{"compound": "clean GaAs(110) surface after uptake of 26.6 O atoms/nm²", "system": "periodic surface cell, 1.35 nm² in area", "method": "r2SCAN+rVV10", "remark": "a rebuilt layer, which a real surface needn't reach; from a provisional projection", "mean O-As ICOHP (added O bonded to 1 As and 1 Ga, with at least one of those over 0.6 Å above it) [eV]": -7.48, "mean O-As bond order ICOBI (added O bonded to 1 As and 1 Ga, with at least one of those over 0.6 Å above it)": 0.87, "mean O-Ga ICOHP (added O bonded to 1 As and 1 Ga, with at least one of those over 0.6 Å above it) [eV]": -6.61, "mean O-Ga bond order ICOBI (added O bonded to 1 As and 1 Ga, with at least one of those over 0.6 Å above it)": 0.69}